Simulation summary

PET-MAD-S 1.6 (machine-learned potential) gives a sheet of BiSbTa2Se8 (remark: doubtful: the cell and its end members may not have kept one structure) a mixing energy relative to isostructural SbTaSe4 and BiTaSe4 sheets of 0.620 meV/atom.